{"compound": "F8Ge3", "space_group": "P2_1/c", "method": "DD-RSH-CAM with spin-orbit coupling", "calculated band-gap energy [eV]": 7.96}
{"compound": "In4NiPr", "space_group": "Cmcm", "method": "r2SCAN+rVV10", "remark": "4f levels left out", "calculated band-gap energy [eV]": 0.00}